At the r2SCAN level, an a-Si₀.₉Dy₀.₁O₁.₉₅ gate dielectric on 4H-SiC (remark: a learned potential made the glass) shows an insulator density of 2.78 g/cm³ and an insulator's optical permittivity of 2.26.
At the r2SCAN+rVV10 level, rhombohedral TlBiS₂(011̄2) on top of hexagonal WSe₂(0001) shows a work of separation of 0.231 J/m², a shortest distance across of 3.31 Å and an interface dipole of 0.0465 eV.
At the r2SCAN+rVV10 level, R-3 ZnPdF6(01-12) on F-43m ZnS(110) shows a work of separation of 0.648 J/m², a shortest distance across of 2.01 Å and an interface dipole of 1.40 eV.
At the r2SCAN level, HfMn₆Sn₆ in P6/mmm shows a density of 8.37 g/cm³, an energy above competing phases of 15 meV/atom, a cohesive energy of 3.56 eV/atom and a states at Fermi level of 0.77 per eV per atom.
At the r2SCAN+rVV10 with HSE06 band edges level, hexagonal ZnO(101̄0) with an orthorhombic Ca₂Sn(100) overlayer shows a valence offset (film less substrate) of 2.82 eV and a conduction offset (film less substrate) of 0.676 eV.
According to r2SCAN+rVV10, A15 Nb₃Au(110) on top of monoclinic SrAl₄O₇(001) has a shortest distance across of 2.07 Å and an interface dipole of 0.391 eV.
At the r2SCAN+rVV10 level, tetragonal SrNb₄O₆(001) on top of fcc Al(100) shows a work of separation of 1.15 J/m², a shortest distance across of 1.94 Å and a contact potential of -1.24 eV.
At the r2SCAN+rVV10 level, chalcopyrite ZnSnSb₂(101) on top of tetragonal SnO₂(110), lattice match 2 shows a work of separation of 1.03 J/m², a shortest distance across of 1.92 Å and an interface dipole of -1.49 eV.
At the r2SCAN+rVV10 level, tetragonal Sn(110) on top of cubic YP(100) shows a work of separation of 0.770 J/m², a shortest distance across of 2.77 Å and a contact potential of 0.564 eV.
According to r2SCAN+rVV10, cubic ScSb(100) on top of monoclinic Bi₂Se₃O₁₀(110), lattice match 2 (remark: this method failed a lab check: work of separation) has a work of separation of 0.733 J/m².
According to r2SCAN with HSE06 band edges, Al on ZnSe(001) (remark: this method failed a lab check: a barrier's change between two contacts on one III–V crystal; this method failed a lab check: a barrier's change between two nitrides or other such compounds on Si or Ge) has an electron barrier of 0.538 eV and a hole barrier of 1.75 eV. As measured, Al on ZnSe has a Schottky barrier for electrons of 0.74 eV (300 K, n-type) and a Schottky barrier for holes of 1.94 eV (interface Fermi level above valence band maximum).
At the r2SCAN+rVV10 level, orthorhombic Li₂PdO₂(001) on top of trigonal SiO₂(101̄1), lattice match 2 shows a shortest distance across of 1.63 Å.
According to r2SCAN+rVV10, tetragonal Y₂BiO₂(103) on top of monoclinic In₆S₇(001) (remark: this method failed a lab check: work of separation) has a work of separation of 1.11 J/m².
According to r2SCAN, AlB2-type B₂V in P6/mmm has a theoretical band gap of 0.00 eV. As measured, it has a band gap of 0 eV (a metal, no gap).
At the r2SCAN+rVV10 with HSE06 band edges level, PtS2 on SnS shows an electron barrier from the lower sheet into the upper of -0.928 eV.
At the an optimally tuned hybrid with spin-orbit coupling level, La₂O₄Zn in Cmce shows a theoretical band gap of 3.74 eV.
At the r2SCAN+rVV10 with HSE06 band edges level, tetragonal CuGaS₂(110) with a cubic CdSe(110) overlayer shows a valence offset (film less substrate) of -0.499 eV and a conduction offset (film less substrate) of -1.29 eV.
At the HSE06 + spin-orbit coupling level, In0.5625Al0.4375As0.75Sb0.25/In0.875Al0.125As on InP(001) shows an electron barrier from the first layer into the second of -0.483 eV, a hole barrier from the first layer into the second of 0.0968 eV, a theoretical first layer's gap of 0.986 eV and a theoretical second layer's gap of 0.600 eV.
According to r2SCAN+rVV10, Pbam Ti9Se2(010) on P2/c LuTaO4(11-1) has a shortest distance across of 2.00 Å and an interface dipole of 0.181 eV.
At the r2SCAN+rVV10 level, fcc Pt(111) on top of fcc Au(111), lattice match 2 shows a work of separation of 3.46 J/m², a shortest distance across of 2.82 Å and a contact potential of 0.432 eV.
According to r2SCAN+rVV10 with HSE06 band edges, P63/mmc NiAs(10-10) on C2/m Sb2AsS2(20-1) (remark: this method failed a lab check: a barrier's change between two metals on one substrate) has an electron barrier of 0.601 eV and a hole barrier of 0.00540 eV.
At the r2SCAN+rVV10 level, hcp Er(0001) on top of monoclinic Y₂Si₂O₇(010) shows a shortest distance across of 2.19 Å and an interface dipole of 2.05 eV.
At the r2SCAN+rVV10 with HSE06 band edges level, cubic BaSnO₃(110) with a rhombohedral BaGeF₆(011̄2) overlayer shows a valence offset (film less substrate) of -2.88 eV and a conduction offset (film less substrate) of 3.09 eV.
At the r2SCAN+rVV10 level, cubic K₂SiF₆(111) on top of cubic BaF₂(111) shows a work of separation of 0.260 J/m², a shortest distance across of 2.55 Å and an interface dipole of -0.392 eV.
According to r2SCAN+rVV10 with HSE06 band edges, cubic CdSe(110) with a rhombohedral RbYS₂(101̄4) overlayer has a valence offset (film less substrate) of -0.0200 eV and a conduction offset (film less substrate) of 1.81 eV.
At the r2SCAN with HSE06 band edges level, Ta on InGaAs2(110) (remark: this method failed a lab check: a barrier's change between two contacts on one III–V crystal; this method failed a lab check: a barrier's change between two nitrides or other such compounds on Si or Ge) shows an electron barrier of 0.0992 eV and a hole barrier of 0.420 eV.
At the r2SCAN+rVV10 level, the WSeTe/BiI₃ vdW heterojunction (remark: unreliable, as it has next to no gap) shows a binding energy of 12.4 meV/Å², a spacing of 3.87 Å and an interface dipole of -0.0171 eV.
At the r2SCAN+rVV10 level, InSe(0001) [P6₃/mmc] on top of orthorhombic KCuO₂(010) shows a work of separation of 0.158 J/m², a shortest distance across of 3.26 Å and an interface dipole of 1.08 eV.
At the r2SCAN+rVV10 level, D0a TaNi₃(010) on top of tetragonal KGa₃(112) shows a shortest distance across of 2.30 Å and an interface dipole of 1.14 eV.
According to r2SCAN, NbNiO₆Sr₂ in I4/m has a volume of 12.0 Å³/atom.
At the r2SCAN+rVV10 with HSE06 band edges level, the fcc Cu(111)/monoclinic CuNbO₃(021) interface (remark: this method failed a lab check: a barrier's change between two metals on one substrate) shows an electron barrier of 0.399 eV and a hole barrier of 1.84 eV.
At the r2SCAN+rVV10 level, tetragonal Cu₂ZnGeSe₄(101) on top of cubic CuI(110) shows a work of separation of 0.454 J/m², a shortest distance across of 2.38 Å and an interface dipole of 0.110 eV.